Computed values

B diffusion along the Σ19 (116)[1-10] symmetric tilt grain boundary in bcc Mo | DFT-PBEsol (remark: the same calculation in r2SCAN missed its lab check) | activation energy for migration of interstitial B along [11̄0] 1.39 eV
B diffusion along the coherent interface of W(001) with TiN(001), periodic interface cell with 1:1 surface cells, 0° between the lattices, TiN strain 5.9% × 5.9% | DFT-PBEsol (remark: the same calculation in r2SCAN missed its lab check; an idealized interface) | activation energy for migration of interstitial B along [010] 2.24 eV | activation energy for migration of interstitial B along [1̄00] 2.24 eV